First-principles data

When Ba2SbZnN (space group P4/mmm) is calculated with BEEF-vdW, the ΔEf is -0.35 eV per atom.